Simulation summary

- SiI3CH2CHCH2* → SiI2CH2CHCH2* + I* on the Ni/Si-terminated NiSi(010) surface (lattice parameters b < a < c): optB88-vdW//rev-vdW-DF2 (remark: not checked against measurements) ΔE of reaction with adsorbates at infinite separation -1.58 eV
- amorphous In-Ga-Zn oxide (In:Ga:Zn = 1:3:2), O atom (bonded to 3 Ga; 3.00 Å from the defect) at an O vacancy holding one H (charge +1; as H on metal; the missing O was bonded to 2 Ga and 1 Zn; nearest metals Ga at 1.8 Å, Ga at 1.9 Å, Zn at 2.2 Å, Ga at 2.9 Å and Zn at 3.4 Å): r2SCAN meta-GGA (remark: not checked against measurements; a learned potential made the glass; without the cell's charged background, about 0.2 eV higher per unit of positive charge; with the core hole its sign may differ) initial-state O 1s core-level binding energy shift relative to the O average in the defect-free film 0.73 eV, initial-state O 1s core-level shift (CLS) from the same atom's binding energy in the pristine structure 0.11 eV